Simulation summary

CuAgCdMg (F222, orthorhombic) was studied in PBEsol (remark: doubtful: the cell and its end members may not have kept one structure), where its formation energy referenced to the I4/mmm phases of MgAg2Cu and MgCd2Cu equals -23.53 meV atom⁻¹.